Simulation summary

crystal, space group, theory, formation energy referenced to the Cc phases of LaCoC2 and LaCoB2 [meV per atom]
La2Co2BC3, "P1, no. 1", r2SCAN, -3.454